DFT (r2SCAN) run on SrCaAuP (Cm) finished: elastic Debye temperature = 172.2 K
DFT-PBEsol run on LaAuZn₂ (Cmcm) finished: elastic Debye temperature = 215.4 K